crystal, symmetry, functional, band gap by QSGW with the vertex [eV], least direct gap by QSGW with the vertex [eV]
HSeY, P63/mmc, QSGW with the vertex, 3.20, 3.20
CdLi2Se2, P3m1, QSGW with the vertex, 2.75, 2.75
F6NaSbSr, P3, QSGW with the vertex, 8.70, 9.15
Au2H6KNa, I-4m2, QSGW with the vertex, 2.16, 2.19
LiNa2P, P63/mmc, QSGW with the vertex, 2.15, 2.15
FNO3Pb, Amm2, QSGW with the vertex, 6.22, 6.48
LiScSe2, Fd-3m, QSGW with the vertex, 2.41, 2.41
BeCaO4Si, I-4, QSGW with the vertex, 9.44, 9.63